LiAl5O8 (P4332): calculated and measured properties

Density. Calculations give 3.64 g/cm³ with HSE06 and 3.63 g/cm³ with r2SCAN. In the lab it is 3.61 g/cm³ (zeta alumina, cubic).

Lattice constant a. Calculations give 7.906 Å with r2SCAN. Measurements give 7.907 Å (cubic primitive, low-temperature form, stable below 1295 C) and 7.908 Å (spinel type, ordered).